[DFT (r2SCAN)] PrFeSi in P4/nmm: bulk modulus = 74 GPa